DFT results

compound, space group, system, theory, magnetic moment per atom [μB/atom]
TaNbMnB4(010) surface, Imm2, 4.8 Å thick, HSE, 0.47